We ran PBEsol+D3(BJ) on C7H12Cl6N6O6 (C2, no. 5) (at 3 GPa) and found that its calculated minimum direct band gap is 3.808 eV. When SO3 (P2_1/c, no. 14) (+3% biaxial strain in the (001) plane) is calculated with r2SCAN+D3(BJ), the strong-absorption edge at α = 10 × 10⁴ cm⁻¹ is 6.984 eV, the reflectivity at 589 nm is 6.394 %, the refractive index n (λ = 589 nm) is 1.677, the imaginary part of the refractive index at 589 nm is 0.000, the refractive index n (λ = 193 nm) is 2.017 and the imaginary part of the refractive index at 193 nm is 0.004.